First-principles data

DFT-r2SCAN predicts that Ti₃MoAl₂ [P3̄m1] (uniaxially strained by +1.5% along [0001]) has an average transverse strain of -0.280 %.
DFT-PBEsol predicts that AgAlGeS4 [I-4] (-2% uniaxial strain along [001]) has an average transverse strain of 0.944 %.